compound & system & method & remark & result \\
\hline
Sn$_3$GeSe$_4$ & atomically thin sheet & MACE-MPA-0 (machine-learned potential) & - & formation energy -0.2 eV atom⁻¹ \\
InSb$_3$Te$_6$ & atomically thin sheet & r2SCAN+D4 & doubtful & electron affinity 4.6 eV \\